Computed values

crystal; space group; system; functional; remark; result
NiPt2Cu5; Pmmm, No. 47; -; r2SCAN-L; doubtful: it includes the strain energy of another functional's geometry; enthalpy of formation -0.07 eV per atom
CrFe6Ge6; P6/mmm, No. 191; -; PET-OMat-S (machine-learned potential); -; bulk modulus 128 GPa
BaAu2SiS3Se; P1, No. 1; P1 ordered phase, 40% dissimilar pairs; PBE0; -; calculated E_gap 2.42 eV
C16H4Cl4N4; P-1, No. 2; at 1.5 GPa; HSE06+D3; -; "lattice parameter a 5.665 angstrom; lattice constant b 6.122 angstrom; lattice constant c 10.01 angstrom; density ρ 1.973 g/cc; average distance from each atom to its closest neighbor 1.312 angstrom; min. Cl–1NN distance 1.700 angstrom"